DFT results

HSE06 predicts that Ag13In2 (No. 2) has a mean density of states in a window of roughly ±0.4 eV centred on EF of 0.239 states/eV per atom. SOGGA predicts that a (1 1 0) slab of Y3RuNi2 (No. 123) (9.4-Å-thick slab) has a work function φ of 3.42 eV. r2SCAN gives La3Au4Sn2 (No. 12) an E_f of -0.92 eV atom⁻¹. r2SCAN gives Si-site Ga (next to 3 Ge, 3 Mo, 2 Si and 1 Ta) in TaMo3Ge4Si4 (No. 6) (with 25% gallium) a cell parameter a of 6.291 Å, a b lattice parameter of 3.374 Å, a lattice constant c of 8.701 Å, a mean dopant–neighbour distance over the 9 closest atoms of 2.656 Å and a volume change per atom of 1.555 %. optB88-vdW predicts that Ga-site Cd in Ba5Ga2Al3Sn (No. 187) (with 25% cadmium) has a mean density of states in a window of roughly ±0.4 eV centred on EF of 0.456 states/eV per atom. PET-OMat-S (machine-learned potential) predicts that neutral N in an interstitial position in Sc2Cu2Bi (No. 127) (30-atom cell, μi = μi(pure element)) (remark: doubtful: it relaxed to a cell whose proportions differ from the given one's by over 8%) has a defect formation energy of -1.49 eV. HSE06 gives a (0 1 0) slab of InAl2NAs2 (No. 8) (7.5-Å-thick slab) an ionization potential (IP) of 5.44 eV. r2SCAN gives the (11-20) surface of ScZnIn (P63mc) (8.9 Å film) a mean nearest-neighbour distance of 2.759 Å, a vertical distance between the film's topmost and bottommost nuclei of 7.339 Å and a shortest nearest-neighbor distance of 2.607 Å. LDA predicts that a neutral Na-on-K antisite in KNa2PO3S (Cm) (32-atom cell, from the pure elements) (remark: doubtful: it includes the strain energy of another functional's geometry) has a defect formation energy of 0.69 eV. HSE06 predicts that MgCd2ZnTe3S (No. 8) has a mass density of 4.965 g/cm^3, a mean nearest-neighbour distance of 2.571 Å, a cell parameter a of 8.830 Å, a b lattice parameter of 8.854 Å, a lattice constant c of 6.240 Å and a conventional-cell β of 90.60 °. HSE06 gives Te-site Se in NaAu3TiTe4 (No. 215) (with 25% selenium) a calculated largest Eg near the Fermi energy of 1.182 eV and a calculated energy of the lowest unoccupied state relative to the highest occupied state of 1.182 eV. PBEsol gives a (0 0 1) slab of ZrPtGe (No. 62) (7.7-Å-thick slab) a mean density of states in a window of roughly ±0.2 eV centred on EF of 0.723 states/eV per atom. r2SCAN predicts that a two-dimensional (2D) nanosheet of TiMoSeTe3 (No. 12) (2-layer-thick film) has a work function φ of 5.39 eV. HSE06 gives Y3In3TiS8 (R-3m) a calculated largest Eg near the Fermi energy of 0.463 eV and a calculated energy of the lowest unoccupied state relative to the highest occupied state of 0.463 eV. PBEsol predicts that a (1 0 0) slab of Ta2InSe2S2 (No. 44) (5.1-Å-thick slab) has a mean density of states in a window of roughly ±0.2 eV centred on EF of 0.372 states/eV per atom. HSE06 predicts that CoPd5HfGe4 (No. 38) has a mean density of states in a window of roughly ±0.4 eV centred on EF of 0.315 states/eV per atom.